Computed values

| compound | space group | system | theory | remark | result |
|---|---|---|---|---|---|
| Al3AsP2 | Cc | - | PBEsol | - | estimated Vickers hardness (empirical correlation) 6.586 GPa; longitudinal sound velocity vl (polycrystalline) 7.025 km s⁻¹; polycrystalline transverse sound velocity 3.920 km s⁻¹; θD from elastic constants 469.2 K |
| NaFeSO4F | P-1, triclinic | O-site Se (site 4 of 4), 1 of 16 replaced | mBEEF | doubtful: it includes the strain energy of another functional's geometry | substitution energy E_sub 3.87 eV |
| Ti2HgBr4 | C2/m, monoclinic | (010) slab, 8.6 Å slab | HISS | doubtful: it includes the strain energy of another functional's geometry | surface formation energy 0.15 J m⁻² |
| Tl2Cu2SnSe4 | Fmm2 | - | PBEsol | - | isotropic shear modulus μ (Hill approximation) 16.27 GPa; Young's modulus E in the Hill approximation 42.64 GPa; ν_VRH 0.310; longitudinal sound velocity vl (polycrystalline) 2.798 km s⁻¹; polycrystalline transverse sound velocity 1.467 km s⁻¹; θD from elastic constants 170.1 K |